Simulation summary

r2SCAN+rVV10 run on monoclinic thallium iron telluride (TlFeTe2) in C2/c, no. 15 finished: rigidity modulus = 8 GPa, E = 22 GPa
r2SCAN+U run on monoclinic Ca2FeSbO6 in P21/c, no. 14 finished: highest magnetic moment on any atom = 4.02 Bohr magnetons, magnetization = 0.00 T, energy of the lowest non-ferromagnetic order relative to the ferromagnetic state = -23 meV per magnetic atom
HSE run on triclinic lutetium cadmium tin oxide (Lu6CdSnO12) in P1, no. 1 finished: calculated VBM–CBM gap = 4.60 eV
DD-RSH-CAM with spin-orbit coupling run on triclinic magnesium molybdenum nitride (Mg3MoN4) in P1, no. 1 finished: calculated VBM–CBM gap = 2.53 eV